Ta₄ReRu (No. 65) / r2SCAN, from the Fermi surface / mean plasma frequency 4.94 eV
LiLu₂Mg₂AsS₄ (201) (No. 12) / r²SCAN / surface energy 0.6 J/m²